MACE-MPA-0 (machine-learned potential) predicts that CdInAlO4 (#160) (uniaxially strained by -1.5% along [0001], zero transverse strain) has a total energy per atom referenced to zero strain of 2.505 meV per atom and a stress along the uniaxial loading direction (positive for tension) of -4.286 GPa. MACE-MPA-0 (machine-learned potential) predicts that In5SbAs4 (R3m) has a C44 of 16.15 GPa, a ν_H of 0.328, a calculated Vickers hardness (empirical relation) of 2.826 GPa, a longitudinal wave speed c_L in a polycrystal of 3.703 km/s, an isotropic aggregate V_S of 1.873 km/s and an elastic-constant Debye temperature T_D of 199.0 K. DFT (PBE) predicts that Li4NbO4 (I4/m) (+1.5% uniaxial strain along [100]) has a volume of 10.9 Å³/atom. PET-MAD-S 1.6 (machine-learned potential) gives Rb2PdAgF6 (#139) (-2% uniaxial strain parallel to [001]) a total energy per atom referenced to zero strain of 1.881 meV per atom and a stress along the uniaxial loading direction (positive for tension) of -1.947 GPa. MS2 predicts that IrCo2 (P-3m1) (remark: not the ground state) has a magnetic moment of 1.37 Bohr magnetons per atom. TPSS gives Hf2VN3 (P21/m) a magnetic moment of 0.22 Bohr magnetons per atom. MACE-MPA-0 (machine-learned potential) predicts that W2MoN3 (#71) has a ΔH_f of 0.01 eV atom⁻¹. LAK gives B2 RuAl (Pm-3m) (at 12 GPa) (remark: without LO-TO splitting) a highest Γ-point phonon frequency of 348 cm^-1.